DFT-LDA gives Co2RhNiAgAl5 (Amm2) (remark: doubtful: it includes the strain energy of another functional's geometry) a formation energy of -0.59 eV/atom.
r2SCAN+rVV10 gives La3Co (Pnma) a formation energy of -0.03 eV/atom.